DFT results

formula; case; theory; remark; core-level Ti 2p3/2 binding-energy shift (relative to the substrate's own line) [eV]
TiSi₂(001) (Strukturbericht C54, clean surface); "surface Ti atom (bonded to 7 Si, and to F and 2 C of the adsorbate; 0.2 Å above the adsorbate-free surface's top heavy atom) beside reacted hexafluorobutadiene (split into C4F3 (on Si and Ti) and 3 × F (on Ti)), coverage 0.64 × 10¹⁴ cm⁻²"; RPBE ΔSCF on r2SCAN+rVV10 geometries; "its lab check passed, but had no case like this; the thin slab distorts; the surface is metastable, as it has a lower form; other products may be lower"; 1.10
hydroxylated (001) surface of anatase TiO₂ with 4.7 terminal OH groups per nm²; "surface Ti atom (bonded to 4 O, and to 2 F of the adsorbate; 1.6 Å below the adsorbate-free surface's top heavy atom; one of 2 alike) beside reacted MoF6 (split into F5MoO (with O from the slab, on Ti) and F (on Ti)), coverage 0.78 × 10¹⁴ cm⁻²"; HSE06 ΔSCF on r2SCAN+rVV10 geometries; "its lab check passed, but had no case like this; the real surface's full reconstruction is left out; other products may be lower; less sure for a transition metal in a compound"; 0.21
clean TiN(100) surface; "surface Ti atom (bonded to 5 N, and to O of the adsorbate; 0.1 Å below the adsorbate-free surface's top heavy atom) beside intact adsorbed EtCOOH, coverage 0.86 × 10¹⁴ cm⁻²"; RPBE ΔSCF on r2SCAN+rVV10 geometries; "its lab check passed, but had no case like this; at best metastable, as a reacted form is lower"; 0.15